Task: estimate the r²SCAN result for hexagonal C2Sn3Ti4 (P-6m2).
Answer: net magnetic moment μ 0.00 μ_B/atom

Q: What does HSE06+D3 give for triclinic Be2P2Se6 (P-1)?
A: The net magnetic moment μ is 0.00 μ_B/atom.

Q: What does r²SCAN give for tetragonal InNi6Sb (P4/mmm) (remark: the magnetic order is undecided)?
A: The net magnetic moment μ is 0.03 μ_B/atom.

Q: What does r²SCAN give for KCdPO4 (I-4)?
A: The net magnetic moment μ is 0.00 μ_B/atom.

Q: What does r2SCAN+rVV10 give for LiTlF4 (I41/a)?
A: The net magnetic moment μ is 0.00 μ_B/atom.

Task: estimate the GGA-PBEsol result for Rh4Ga3Sn2 (R-3m).
Answer: net magnetic moment μ 0.00 μ_B/atom

Task: estimate the r²SCAN result for trigonal yttrium oxyselenide (Y2O2Se) (P-3m1).
Answer: net magnetic moment μ 0.00 μ_B/atom

Q: What does r²SCAN give for HoPt (Pnma) (remark: 4f moments left out)?
A: The net magnetic moment μ is 0.00 μ_B/atom.